Calculated properties

[PET-OMat-S (machine-learned potential)] MoCoNi2Si5 (Imm2, orthorhombic), +2% (100) biaxial strain: volume = 14 Å³ per atom
[r2SCAN] Mn2CoPd9 (I4/mmm, tetragonal), I4/mmm configuration, 67% heteroatomic pairs: calculated band gap = 0.0 eV
[SevenNet-l3i5 (machine-learned potential)] Sr4Sc2C (I4_1/amd, tetragonal): lowest optical phonon at the zone centre (negative if imaginary) = 39.91 cm⁻¹
[BLYP] Sc3Ag3Te2Se4 (C2/m), +1.12% shear strain between [001] and [010]: calculated band gap = 0.6 eV